DFT results

1. potassium metatantalate (KTaO₃) [C2/m], Ti substituting for Ta (5-fold site), 25% Ti doping: DFT-r2SCAN net spin moment of the cell 1 μB, largest spin moment on one atom 0.316 μB
2. ordered Mg₀.₂₅Zn₀.₇₅Se [P-43m], neutral Zn vacancy, 32-atom host supercell: HISS (remark: doubtful) net spin moment of the cell 0.250 μB, largest spin moment on one atom 0.043 μB
3. LiFeSi₂O₆ pyroxene [C2/c], Ge substituting for Fe, sublattice concentration 1/4: r2SCAN+rVV10 (remark: not the ground state) net spin moment of the cell 14 μB, largest spin moment on one atom 3.903 μB
4. Li₂PdI₆, Mg substituting for Li in a sheet, sublattice concentration 1/8: DFT-PBEsol net spin moment of the cell 1 μB, largest spin moment on one atom 0.106 μB
5. potassium manganese trichloride (KMnCl₃) [I4/mcm], neutral Cl vacancy (2-fold site), 30-atom host supercell: DFT (LDA) (remark: doubtful) net spin moment of the cell 0.000 μB, largest spin moment on one atom 4.175 μB
6. high-pressure clinoenstatite (magnesium metasilicate) [C2/c], Sb substituting for Si, sublattice concentration 1/12: DFT-r2SCAN net spin moment of the cell 1 μB, largest spin moment on one atom 0.217 μB
7. Zr₂TiS₆ [P-3m1], neutral Zr vacancy, 36-atom host supercell: DFT (LDA) (remark: doubtful: the moment doesn't fit the electron count, so bands are partly filled on this k-mesh) net spin moment of the cell 0.666 μB, largest spin moment on one atom 0.145 μB
8. Mg5Ni3O8 [R-3m], neutral Mg vacancy (site 2 of 3), 32-atom cell: DFT-r2SCAN (remark: doubtful: the moment doesn't fit the electron count, so bands are partly filled on this k-mesh) net spin moment of the cell 11.88 μB, largest spin moment on one atom 1.598 μB
9. tetragonal CsAgCl₂, neutral Cu at an interstitial site, 32-atom host supercell: DFT-HSE06 (remark: doubtful) net spin moment of the cell 1 μB
10. CsBi₂Br₇ [P-1], Pb substituting for Bi (site 2 of 2), sublattice concentration 1/8: DFT-PBEsol net spin moment of the cell 1 μB, largest spin moment on one atom 0.166 μB
11. K₃Ag₃Os₃I₂Cl₁₆ [P1], pair in the far arrangement: DFT-r2SCAN net spin moment of the cell 6 μB, largest spin moment on one atom 1.303 μB
12. HfVBr₆ [P-31m], neutral Li at an interstitial site, 24-atom host supercell: vdW-DF-C09 net spin moment of the cell 8 μB, largest spin moment on one atom 2.387 μB
13. ordered Ba₀.₅Sr₀.₅Te [R3m], Sb substituting for Te (site 2 of 2), sublattice concentration 1/14: DFT-r2SCAN net spin moment of the cell 1 μB
14. MoOBr₄ [I4], F substituting for O, sublattice concentration 1/5: rVV10 (remark: doubtful: the moment doesn't fit the electron count, so bands are partly filled on this k-mesh) net spin moment of the cell 0.795 μB, largest spin moment on one atom 0.180 μB
15. monoclinic fergusonite lutetium orthoniobate, Fe substituting for Nb, sublattice concentration 1/4: LDA+U net spin moment of the cell 3.001 μB, largest spin moment on one atom 2.617 μB
16. H₂MnPO₅ [C2/c], S substituting for O (next to 1 P), sublattice concentration 1/20: DFT-r2SCAN (remark: not the ground state) net spin moment of the cell 16 μB, largest spin moment on one atom 3.520 μB